First-principles data

* Al₂AgCo (space group P4/mmm), copper-on-silver substitution, under -3% of biaxial strain in the (001) plane (on the ordered crystal's own axes), 1 in 8: PBEsol energy of substitution -0.1 eV